At the PBEsol level, the point defect Pt_Bi (next to 3 S) in sulphotsumoite (Bi₃Te₂S) (1 in every 18 substituted) (remark: doubtful: it includes the strain energy of another functional's geometry) shows a substitution energy of 1.43 eV.
According to HISS, Sc₆MnAs₂ in P-62m has a density of electronic states g(E) within roughly 0.2 eV on either side of the Fermi level of 0.411 states/eV per atom.
According to mBEEF, a neutral Sb vacancy in Y8SnSb3Te4 in R-3m (32-atom cell) has a density of electronic states g(E) within roughly 0.4 eV on either side of the Fermi level of 0.399 states/eV per atom.
According to MACE-MPA-0 (machine-learned potential), the point defect V_Ir (q = 0) in Fe₄IrCoSi₂ in P-4m2 (vs. pure elements, 32 atoms/cell) has an energy of formation of 1.51 eV.
According to r2SCAN, a (110)-oriented surface of Eu₂RuH₆ in Fm-3m (10.4 Å thick film) has a calculated energy gap of 0.00 eV.
According to PBEsol, the point defect Li_Ti in Cu3Au-type TiPt₃ (1 in every 8 substituted) (remark: doubtful) has a density of electronic states g(E) within roughly 0.4 eV on either side of the Fermi level of 0.430 states/eV per atom.
According to optPBE-vdW, La₂ScPt₄Al₃ in P-4m2 has a density of electronic states g(E) within roughly 0.4 eV on either side of the Fermi level of 0.748 states/eV per atom.
According to HSE12s, the (010) surface of BeCdSe2 in Pna21 (11.9 Å film) has a calculated minimum direct band gap of 3.221 eV.
According to PBEsol, SrZnGa₃ in Fmm2 has an atomic volume of 20.0 A^3/atom.
At the HSE06 level, HfTaSeS3 in Pm shows a calculated energy gap of 0.00 eV.
At the GAM level, a (110)-oriented surface of Co₂PdAl₃ in P4/mmm (4.0 Å thick film) shows a density of electronic states g(E) within roughly 0.2 eV on either side of the Fermi level of 0.870 states/eV per atom, a spin polarization ratio near the Fermi energy of -50.16 % and a max. atomic spin moment ms of 1.232 μB.
According to HSE06, the point defect In_Fe in Rb₂FeSe₂O₆ in R-3m (1 in every 4 substituted) (remark: doubtful) has a calculated largest eigenvalue gap in the neighborhood of the Fermi level of 3.315 eV.